Simulation summary

At the HSEsol level, TiV4W (F-43m, #216) (+1% biaxial strain in the (001) plane) shows a computed band gap of 0.00 eV.
At the r²SCAN level, ordered ScNbSn0.75Ge0.25 (I4mm, #107) shows a computed band gap of 0.00 eV.
At the HSE06 level, As2NbZr (P63mc, #186) shows a computed band gap of 0.00 eV.
At the r2SCAN+SOC level, NiAlGe (F-43m) shows a computed band gap of 0.00 eV.
At the HSE06 level, ordered Cd0.5Hg0.5C2N2Se1.5S0.5 (P1, #1) shows a computed band gap of 3.31 eV.
At the HISS level, Cd3Nb (Pm-3m, #221) shows a computed band gap of 0.00 eV.
At the HSE06 level, MoSi8W2Zr (Pmmm, #47) shows a computed band gap of 0.00 eV.
At the r²SCAN level, InAu2Bi (Pm) (at 4 GPa) shows a computed band gap of 0.00 eV.